First-principles data

[PET-OMat-S+D3(BJ) (machine-learned potential)] C50H60N4S2 (space group P-1), at 4 GPa (remark: without LO-TO splitting): highest Γ-point phonon frequency = 3188 cm-1
[r2SCAN50] InAl3As2Sb2 (space group P3m1): calculated electronic band gap = 2.32 eV
[r2SCAN] IrMnLiO6 (space group P312) (remark: doubtful): density of states within about 0.4 eV of the Fermi energy = 0.370 states/eV per atom, maximum spin magnetic moment on a single atom = 2.639 μ_B
[vdW-DF-C09] WAs2 (space group C2/m): density of states within about 0.2 eV of the Fermi energy = 0.436 states/eV per atom
[HSE12s] NiPt6Ru (space group P4/mmm): calculated electronic band gap = 0.00 eV
[r2SCAN] TiO2 (space group I41/a), lattice parameters set to NbO2 values: ⟨dNN⟩ = 1.865 Å, average of the 6 shortest interatomic distances from the Ti site = 2.043 Å
[r2SCAN] ZnNiPt3 (space group Cmcm), FM state: enthalpy of formation = -0.32 eV per atom
[BLYP] Cu2Nb (space group P6/mmm): incompressibility = 153 GPa
[PBEsol] cubic antiperovskite Ca3GeO (space group Pm-3m), 2 GPa: R(589 nm) = 37.49 %, real refractive index (589 nm) = 3.296, 589 nm extinction coefficient = 1.624, real refractive index (193 nm) = 1.176, 193 nm extinction coefficient = 1.446
[rev-vdW-DF2] PtZr3S8 (space group P-3m1): enthalpy of formation = -1.40 eV per atom
[MACE-MPA-0 (machine-learned potential)] SnGeBi4Se8 (space group R3m): lowest zone-center optical phonon frequency (negative if imaginary) = 27.32 cm-1
[EAM (force field)] Al9Ag2Cu4 (space group C2/m), under uniaxial strain of +0.75% in the [010] direction: average volume per atom = 15.6 Å³ per atom
[HISS] InAlPd2Ta2 (space group P-4m2): average volume per atom = 18.7 Å³ per atom
[GFN1-xTB (tight binding)] WTiSSe3 (space group C2/m), at 1 GPa: density of states within about 0.4 eV of the Fermi energy = 0.770 states/eV per atom
[MACE-MPA-0 (machine-learned potential)] Ag7Cu (space group P4/mmm), +2% biaxial strain in the (110) plane, other dimensions held: E(ε) − E(0) = 7.208 meV atom⁻¹, average in-plane normal stress (+ tensile, − compressive) = 3.134 GPa
[r2SCAN] Hf5N4 (space group I4/m), -1.2% biaxial strain in the (110) plane: unit cell dimension c = 4.503 Å, crystal density = 13.95 g cm⁻³, ⟨dNN⟩ = 2.193 Å, shortest N nearest-neighbour distance = 2.177 Å, longest N–X distance (X = first-shell neighbor) = 2.274 Å, εzz (z normal to the (110) plane) = 0.877 %
[SevenNet-0 (machine-learned potential)] Cu4Zn2Ni (space group R3m): elastic tensor component C44 = 28.15 GPa, ν_VRH = 0.386, speed of sound (longitudinal, polycrystalline) = 4.530 km s⁻¹, transverse acoustic velocity vT in polycrystalline form = 1.952 km s⁻¹, θD^el = 284.7 K
[PBEsol+DMFT] Mn2BaNP (space group Cmcm), 5 GPa (remark: not the ground state): calculated electronic band gap = 0.00 eV
[MGGAC] USbAsO6, nanosheet, strained +1% along both in-plane axes (remark: doubtful): ionization potential (IP) = 7.00 eV
[r2SCAN+D3(BJ)-ATM] C5H6N2S5 (space group P-1) (remark: doubtful): average electronic part of the relative permittivity = 4.389, long-wavelength refractive index n∞ averaged over polarisation directions = 2.095
[MACE-MPA-0 (machine-learned potential)] NiCo3Ru3 (space group I4mm): average volume per atom = 12.3 Å³ per atom
[r2SCANh] PS3F (space group Pc): calculated lowest direct band-gap energy E_dir = 3.292 eV
[PBEsol] Be3Cd3SeTe5 (space group P3m1): θD^el = 217.9 K
[LAK] NiPt3Si8 (space group Pm-3m), +2.4% biaxial strain in the (110) plane: average volume per atom = 15.7 Å³ per atom
[PBEsol] HfTa2WO10 (space group P4), at 10 GPa: electron effective mass = 2.56 mₑ
[r2SCAN+D4] C6H4ClNO (space group P21), 1 GPa: average volume per atom = 10.4 Å³ per atom
[HLE17] Al5Sb3Se3 (space group Pmm2): electron effective mass = 0.24 mₑ
[PBEsol] CsMnOSe (space group P4/nmm) (remark: not the ground state): average volume per atom = 24.0 Å³ per atom
[r2SCAN] CoFeCr6B4 (space group Amm2), (001) in-plane biaxial strain of +1.6%: cell parameter a = 4.248 Å, b-axis lattice constant = 7.217 Å, unit cell dimension c = 7.162 Å, crystal density = 7.109 g cm⁻³, ⟨dNN⟩ = 2.149 Å, shortest B nearest-neighbour distance = 2.089 Å
[PBEsol] MnPdNi4 (space group F-43m), spins parallel: cell parameter a = 6.548 Å, crystal density = 9.371 g cm⁻³, ⟨dNN⟩ = 2.447 Å
[HSE06] MoNb5 (space group P-3m1) (remark: without LO-TO splitting): highest Γ-point phonon frequency = 237 cm-1
[HSE06] Ni4PdIrGe4Si2 (space group I4mm), (100) in-plane biaxial strain of +2.4%: average volume per atom = 14.0 Å³ per atom